Computed values

compound  system  method  sphere-integrated magnetic moment on the SiF fragment after 103.3 fs [μ_B]  sphere-integrated magnetic moment on the SiF fragment after 131.8 fs [μ_B]
H-passivated Si(100)-2×1 (one H on every dimer atom) after H-to-F exchange at an areal density of 0.8 nm⁻²  recoil ejection of SiF from the surface, kick along the outward normal to the group SiF as a whole, which has 3 Si-Si bonds to the surface and whose Si lies 1.51 Å below the highest atom, 1.18 nm² cell at 0 K, one trajectory after a recoil of 8.685 eV  r²SCAN molecular dynamics  0.00  0.22